crystal; space group; case; functional; remark; result
ZnIr6Ti5; C2/m; neutral zinc antisite on the iridium site (next to 4 Ir, 6 Ti and 2 Zn), 24 atoms per supercell; r²SCAN+D3(BJ); -; density of states within about 0.4 eV of the Fermi energy 0.629 states/eV per atom
SrNi4SbAs2; P4/mmm; neutral Ni-on-As antisite, 32-atom cell; SOGGA; -; density of states within about 0.4 eV of the Fermi energy 0.788 states/eV per atom
In2Au2La; I4/mmm; -; MACE-MPA-0 (machine-learned potential); -; "elastic modulus C44 22.35 GPa; Poisson's ratio (Voigt–Reuss–Hill average) 0.395; isotropic aggregate VP 3.062 km/s; polycrystalline transverse sound velocity 1.274 km/s; elastic-constant Debye temperature TD 147.8 K"
Sn7Ge9; P1; neutral missing tin atom (site 6 of 7), 32 atoms per supercell; LDA; -; theoretical E_LUMO − E_HOMO 0.000 eV
CuPdIrTi; F-43m; -; SevenNet-l3i5 (machine-learned potential); -; lowest zone-center optical phonon frequency (negative if imaginary) 72.10 cm⁻¹
SrRu2SiP; I4mm; (100) surface, 6.2 Å film; BEEF-vdW; doubtful: it includes the strain energy of another functional's geometry; surface energy 1.69 J m⁻²
Ti2Ta5; I4/mmm; neutral Ta vacancy (next to 8 Ta), 35-atom cell; HSE06; -; density of states within about 0.4 eV of the Fermi energy 1.048 states/eV per atom
Hf6O; P-31m; neutral N interstitial, 28-atom cell, Hf-rich; r²SCAN+D3(BJ)-ATM; -; defect formation enthalpy ΔHf -4.02 eV